Calculated properties

1. Y3GePo2 (#164): r2SCAN phonon-limited resistivity at room temperature along the most conductive direction (r2SCAN) 37.15 μΩ-cm
2. Ni3Sn (#194): r2SCAN phonon-limited resistivity at room temperature along the most conductive direction (r2SCAN) 6.96 μΩ-cm, maximum-to-minimum directional resistivity ratio from the r²SCAN functional 2.47, Ziman resistivity ρe-ph at T = 77 K (r²SCAN) 1.68 μΩ-cm, temperature coefficient of the phonon-limited resistivity at room temperature in r2SCAN 0.365 % per K, Drude momentum relaxation time at room temperature calculated with r²SCAN 25.7 fs, ħω_p (r²SCAN) 4.06 eV
3. Sc2AsTe (#194): r2SCAN phonon-limited resistivity at room temperature along the most conductive direction (r2SCAN) 18.57 μΩ-cm, maximum-to-minimum directional resistivity ratio from the r²SCAN functional 9.23, Ziman resistivity ρe-ph at T = 77 K (r²SCAN) 3.28 μΩ-cm, temperature coefficient of the phonon-limited resistivity at room temperature in r2SCAN 0.38 % per K, Drude momentum relaxation time at room temperature calculated with r²SCAN 17.3 fs, ħω_p (r²SCAN) 3.27 eV
4. NiGa (#191): r2SCAN phonon-limited resistivity at room temperature along the most conductive direction (r2SCAN) 2.88 μΩ-cm, maximum-to-minimum directional resistivity ratio from the r²SCAN functional 8.87, Ziman resistivity ρe-ph at T = 77 K (r²SCAN) 0.99 μΩ-cm, temperature coefficient of the phonon-limited resistivity at room temperature in r2SCAN 0.37 % per K, Drude transport lifetime τtr at room temperature 22.1 fs, ħω_p (r²SCAN) 5.61 eV
5. NbPS (#71): r2SCAN phonon-limited resistivity at room temperature along the most conductive direction (r2SCAN) 79.07 μΩ-cm
6. Zr2SiN (#194): r2SCAN phonon-limited resistivity at room temperature along the most conductive direction (r2SCAN) 23.65 μΩ-cm, maximum-to-minimum directional resistivity ratio from the r²SCAN functional 1.89, Ziman resistivity ρe-ph at T = 77 K (r²SCAN) 4.33 μΩ-cm, temperature coefficient of the phonon-limited resistivity at room temperature in r2SCAN 0.379 % per K, Drude momentum relaxation time at room temperature calculated with r²SCAN 5.5 fs, ħω_p (r²SCAN) 5.63 eV
7. antiperovskite Ca3TlN: r2SCAN phonon-limited resistivity at room temperature along the most conductive direction (r2SCAN) 33.14 μΩ-cm, maximum-to-minimum directional resistivity ratio from the r²SCAN functional 1, resistivity due to phonon scattering at 77 K, calculated with Ziman's formula 6.55 μΩ-cm, temperature coefficient of the phonon-limited resistivity at room temperature in r2SCAN 0.35 % per K, Drude momentum relaxation time at room temperature calculated with r²SCAN 10.3 fs, ħω_p (r²SCAN) 3.78 eV
8. RhIrAl2 (#123): r2SCAN phonon-limited resistivity at room temperature along the most conductive direction (r2SCAN) 5.22 μΩ-cm, maximum-to-minimum directional resistivity ratio from the r²SCAN functional 1.04, Ziman resistivity ρe-ph at T = 77 K (r²SCAN) 0.67 μΩ-cm, temperature coefficient of the phonon-limited resistivity at room temperature in r2SCAN 0.39 % per K, Drude momentum relaxation time at room temperature calculated with r²SCAN 45.1 fs, ħω_p (r²SCAN) 4.53 eV
9. MgRh2Tl (#225): r2SCAN phonon-limited resistivity at room temperature along the most conductive direction (r2SCAN) 5.27 μΩ-cm, maximum-to-minimum directional resistivity ratio from the r²SCAN functional 1, Ziman resistivity ρe-ph at T = 77 K (r²SCAN) 0.94 μΩ-cm, temperature coefficient of the phonon-limited resistivity at room temperature in r2SCAN 0.35 % per K, Drude transport lifetime τtr at room temperature 34.2 fs, ħω_p (r²SCAN) 5.21 eV
10. CaRu2As2 (#139): r2SCAN phonon-limited resistivity at room temperature along the most conductive direction (r2SCAN) 15.91 μΩ-cm, maximum-to-minimum directional resistivity ratio from the r²SCAN functional 1.76, Ziman resistivity ρe-ph at T = 77 K (r²SCAN) 3.82 μΩ-cm, temperature coefficient of the phonon-limited resistivity at room temperature in r2SCAN 0.36 % per K, Drude momentum relaxation time at room temperature calculated with r²SCAN 15.0 fs, ħω_p (r²SCAN) 3.82 eV
11. ThPo (#221): r2SCAN phonon-limited resistivity at room temperature along the most conductive direction (r2SCAN) 9.95 μΩ-cm, maximum-to-minimum directional resistivity ratio from the r²SCAN functional 1, Ziman resistivity ρe-ph at T = 77 K (r²SCAN) 2.08 μΩ-cm, temperature coefficient of the phonon-limited resistivity at room temperature in r2SCAN 0.34 % per K, Drude transport lifetime τtr at room temperature 29.9 fs, ħω_p (r²SCAN) 4.06 eV
12. vanadium aluminum carbide MAX phase (#194): r2SCAN phonon-limited resistivity at room temperature along the most conductive direction (r2SCAN) 13.72 μΩ-cm, maximum-to-minimum directional resistivity ratio from the r²SCAN functional 4.52, Ziman resistivity ρe-ph at T = 77 K (r²SCAN) 1.08 μΩ-cm, temperature coefficient of the phonon-limited resistivity at room temperature 0.46 % per K, Drude momentum relaxation time at room temperature calculated with r²SCAN 15.6 fs, ħω_p (r²SCAN) 4.11 eV